First-principles data

the aqueous cleavage of the Si-Si bond of SiH3-SiH3 (a cluster model of silicon) by water, 6 further explicit waters, in pure water, associative path; ωB97M-V/C-PCM//B3LYP-D4 (remark: this method missed its lab check; the change with temperature is unreliable); lg(k/s⁻¹) per bond from Eyring theory in pure H2O at 80 °C -7.4; lg(k/s⁻¹) per bond from Eyring theory in pure H2O at 160 °C -5.2
the aqueous cleavage of the Si-Si bond of Si(SiH3)F2-SiH3 (a cluster model of silicon) by HO2⁻ (keeping its O-O bond), 3 further explicit waters, etchant at 1 mol/L, associative path; LC-ωPBE-D3(BJ)/SMD//B3LYP-D4 (remark: this method missed its lab check; the change with temperature is unreliable; another of the molecules may react from a side branch more easily); log10 of the Eyring rate constant per bond (s⁻¹) at 80 °C and 1 M etchant 2.6